DFT results

HSE06 ΔSCF on r2SCAN+rVV10 geometries run on HfO2 (amorphous, 6.7 surface OH per nm²), C atom (in C9H21O3Ti; bonded to 3 H and C; one of 6 alike) of the adsorbed product of the step O-H* + Ti(OiPr)4 → O-Ti(OiPr)3* + iPrOH, at a coverage of 0.84/nm² (remark: its lab check passed, but had no case like this; one small patch, and a learned potential made the glass; the product may have lower forms) finished: EB(C 1s) (adsorbate-free surface E_vac = 0, calibrated to one experimental line) = 289.46 eV